First-principles data

According to rev-vdW-DF2, a bilayer of MoSiGeN4 (N-Si-N-Mo-N-Ge-N from the bottom) on WSi2N4 in AbBcBbA AbBcBbA stacking (sites lettered from the bottom, anions in capitals, strained to a common lattice) (remark: not checked against measurements) has an energy relative to AbBcBbA BcCaCcB stacking of 60.07 meV per unit cell, an interlayer spacing between the facing atomic planes of 3.493 Å and an electrostatic potential step (vacuum above minus below) of -570.5 mV. According to r2SCAN+rVV10, a bilayer of WSiGeN4 (N-Si-N-W-N-Ge-N from the bottom) with its upper layer shifted 5/12 of the cell's long diagonal from AbBcBbA AbBcBbA stacking (sites lettered from the bottom, anions in capitals, AbBcBbA BcCaCcB is at 1/3) (remark: not checked against measurements) has an energy relative to AbBcBbA BcCaCcB stacking of 7.43 meV per unit cell, an interlayer spacing between the facing atomic planes of 2.988 Å and an electrostatic potential step (vacuum above minus below) of -933.3 mV.